crystal, symmetry, case, functional, remark, result, experiment
MgTe, Fm-3m, +0.5% uniaxial strain along [001], PBEsol, -, calculated smallest valence-to-conduction band gap at the same k-point 2.206 eV, "unstrained MgTe (zincblende, F-43m): band gap = 3.4 eV (direct, low temperature)"
HfTa3N4, C2/m, -, vdW-DF-cx, -, E_form -1.5 eV atom⁻¹, -
YMnRh2, Pmmm, -, r2SCAN, doubtful: it includes the strain energy of another functional's geometry, E_form -0.6 eV atom⁻¹, -
NbCu2, I4/mmm, -, HSE06, -, bulk modulus B 149 GPa, -
PbHgSe2, Pmc2_1, -, GLLB-SC, doubtful, CBM effective mass 0.54 m_e, -
PbHg2Se2Te, P3m1, -, rSCAN, -, N(E) within ~0.2 eV of E_F 0.196 states/eV per atom, -
GaVO4, Cmcm, +0.75% uniaxial strain along [100], PBEsol, -, calculated smallest valence-to-conduction band gap at the same k-point 3.171 eV, -
In4BN4As, R3m, -, r2SCAN+rVV10, -, volumetric mass density 6.292 g cm⁻³; mean NN distance 2.068 Å; unit-cell edge length a 3.268 Å; lattice parameter c 51.43 Å; mean first-shell distance at the In site 2.109 Å, -
FrRb2TaTe4, I-42m, I222 order, HSE06, -, cell volume per atom 47 Å^3/atom, -
C2H4N2O2, P21/c, -, HSE06+D3, -, calculated smallest valence-to-conduction band gap at the same k-point 4.947 eV; directionally averaged hole effective mass (harmonic mean) 2.469 m_e, -
MgHg2Pb2Se5, I-4m2, -, HSE06, -, E_form -0.5 eV atom⁻¹, -
ScB2N3, Amm2, -, PBEsol, doubtful: the gap is so narrow that the bands may be crossed or inverted, calculated smallest valence-to-conduction band gap at the same k-point 0.756 eV, -
Ti2Co4GaAl, I-4m2, -, PET-OMat-S (machine-learned potential), -, v_t (polycrystal) 3.257 km s⁻¹; Debye temperature from elastic constants 467.0 K, -
SnP2, Pa-3, -, HSE06, -, N(E) within ~0.4 eV of E_F 0.145 states/eV per atom, -
Cu4CoSn2S7, C2, -, HSE06, not the ground state, unit-cell edge length a 12.16 Å; cell length b 5.445 Å; lattice parameter c 8.601 Å; volumetric mass density 4.564 g cm⁻³; mean NN distance 2.331 Å; lattice angle β of the conventional cell 98.04 °, -
TlInSn2Bi2, P1, -, PBEsol, -, cell volume per atom 28 Å^3/atom, -